Simulation summary

Q: What does DFT-r2SCAN give for BaReO2N in P4/mmm (no spin)?
A: The formation energy is -1.74 eV/atom.

Q: What does r²SCAN+U give for F4 Mn4 O3 in Fdd2?
A: The formation energy is -2.40 eV/atom.